Computed values

## cubic Laves phase CaAl2, Pb substituting for Al (Pb_Al), 1 in every 16 substituted
TPSS results
D(E) averaged from about 0.4 eV below to about 0.4 eV above E_F: 0.484 states/eV per atom

## hexagonal NbWS2Se2 [P-6m2, hexagonal], P substituting for S (P_S), P doping level: 25%
GFN1-xTB (tight binding) results
D(E) averaged from about 0.4 eV below to about 0.4 eV above E_F: 0.478 states/eV per atom